Simulation summary

Within r²SCAN with semicore states, an O atom (bonded to 1 In and 2 Ga at 1.85 to 2.14 Å) in amorphous In-Ga-Zn-O (In:Ga:Zn = 5:1:6) (defect-free, quenched sample 5) (remark: such values missed their lab check; a learned potential made the glass) is found to have an electric quadrupole coupling constant C_Q of the O-17 nucleus of 4.36 MHz.
Within r²SCAN, a near-interface O vacancy in a-SiO2/β-Ga2O3(-201) (5.1 Å into the amorphous SiO2 from interface 1, total charge 0, reaction: Si-Si + HF → Si-F + H-Si) (remark: one path at one site in one model; an end point may not be fully relaxed; not checked against measurements) is found to have an initial-state energy relative to the isolated neutral site and gas-phase HF of 0.02 eV, an ETS relative to neutral site + HF(g) of 1.34 eV and an EFS relative to neutral site + HF(g) of -1.63 eV.
The reaction BCl* → B* + Cl* (decomposition of an adsorbed fragment; the group's Cl moves to a surface Ge atom that is two bonds from its site) bridging the two atoms of one dimer (Ge and Ge) on Ge(001)-(2×1), bare except at the reaction site (2.56 nm² cell) was studied in RPBE//r²SCAN+rVV10 (remark: not checked against measurements), where its net energy change on reaction, ΔE equals 0.09 eV.
interstitial H near the interface of SiO2 on relaxed Si0.25Ge0.75(001) (8.6 Å into the Si0.25Ge0.75 from interface 1, bonded to 1 Ge + 1 Si at charge +1, bonded to 1 Si at charge -1) was studied in TASK (remark: one site in one model; the same calculation in HSE06 missed its lab check), where its effective U for charge state 0 equals -0.40 eV.
Within HSE, a complex of vanadium replacing silicon and sulfur replacing carbon in 4H-CSi (P63mc, no. 186) (4H polytype, charge 0, spin 3/2, on the quasi-cubic site of C and the quasi-cubic site of Si, about Cs symmetry, nucleus: C with 3 Si at 1.81 to 1.83 Å and 1 V at 2.02 Å, 2.02 Å from the atom with the most spin) is found to have an isotropic HFCC for ¹³C of -9.36 MHz, an anisotropic ¹³C HFC A_aniso (A∥ = A_iso + 2A_aniso) of -0.94 MHz, a net spin within the atom's Voronoi cell of 0.020 electrons, a local s-channel spin population (PAW-sphere projection) of -0.005 electrons and an integrated p spin density inside the atomic PAW sphere of -0.018 electrons.
Within PBE0-D3(BJ) on r²SCAN+rVV10 geometries, the reaction Si-H + HBr → Si-Br + H2 of one molecule with one Si-H bond in hydrogenated amorphous silicon, with 10% H (modelled as H12Si108) (at one 1.5 Å bond picked as typical, with the attacked Si bonded to H at 1.50, Si at 2.33, Si at 2.35 and Si at 2.48 Å, and the leaving H to 1 Si) (remark: barely checked against measurements; a learned potential made the glass; probably about 0.2 eV too low, to judge by coupled cluster on molecules) is found to have an ETS − E(lowest state of the molecule beside the bond) of 0.07 eV.
The etch step (*Si)2(*SiH)Si• + PF5(g) → (*Si)2(*SiH)SiF + PF4(g) (the dangling bond taking F from PF5) on (100) silicon with a 2×1 dimer reconstruction and every dimer atom singly H-terminated (1.18 nm² cell) was studied in r²SCAN+rVV10 (remark: other bonds change too), where its change in surface-normal dipole per cell at the TS vs. the pre-reaction surface (outward positive) equals -0.48 e Å, its Hirshfeld charge on the reacting Si atom at the transition state equals 0.09 e, its Hirshfeld charge on the reacting P atom at the transition state equals 0.45 e and its Hirshfeld charge on the reacting F atom at the transition state equals -0.15 e.
Within r²SCAN on HSE06 geometries, Os_Ge in rutile GeO2 (P42/mnm, no. 136) (charge +1, spin 3/2, about D2h symmetry, nucleus: Os with 6 O at 1.93 to 1.94 Å, part of the defect and with the most spin) (remark: transition-metal guests' couplings missed their lab check; the ground state is unsure; the orbital term is left out, and may be large; the isotropic part lacks core polarization; in a test radical the isotropic part was over 25% off the all-electron value) is found to have a dipolar hyperfine coupling constant T of ¹⁸⁹Os (A∥ = A_iso + 2T) of 2.33 MHz.